formula	symmetry	system	functional	remark	surface energy [J/m2]
Ag1 As1 S1	Pnma	(001) facet, film thickness 14.8 Å	LAK	doubtful: it includes the strain energy of another functional's geometry	0.84